Computed values

SrPdFeBi$_2$ (No. 22); DFT (PBEsol); formation energy: -0.25 eV per atom